With r2SCAN+D3(BJ), we obtain for monoclinic benzene (C6H6) (at 1 GPa) a calculated bandgap energy of 4.35 eV.
Calculations on K5PdAgO2 (space group P4/mmm, no. 123) (+2% uniaxial strain along [001]) with r2SCAN yield an E_strain of 1.959 meV per atom and a longitudinal stress in uniaxial tension (+) or compression (−) of 1.148 GPa.
Calculations on LaTeSe2O (space group P4/nmm, no. 129) with LDA (remark: doubtful: it includes the strain energy of another functional's geometry) yield a ΔHf of -1.69 eV atom⁻¹.
Calculations on Sc2InSbO6 (space group R3, no. 146) with B3LYP yield a calculated bandgap energy of 3.49 eV.